{"formula": "Co2RhAg2Al5", "sg": "Amm2, no. 38", "xc": "DFT-PBEsol", "ΔEf [eV/atom]": -0.45}